DFT results

HSE06 run on tetragonal Mn3O2F4 (#136) finished: calculated smallest direct band-gap energy E_g,dir = 3.13 eV
HSE06 run on RaMn(SO4)2 (C2/m) finished: calculated smallest direct band-gap energy E_g,dir = 5.86 eV, calculated E_gap with SO coupling = 5.69 eV